DFT results

When an O atom (bonded to 2 In and 2 Zn at 1.96 to 2.15 Å) in InGaZnO4 in a low-density amorphous state at 5.53 g/cm³ (defect-free, quenched sample 6) is calculated with LAK on r2SCAN geometries (remark: such values missed their lab check; a learned potential made the glass; the sign means little, as η is near 1), the oxygen-17 quadrupolar coupling C_Q is -2.35 MHz.